Calculations on Al3BAs4 in Amm2 with revTPSS yield a V/N of 20.6 Å3/atom.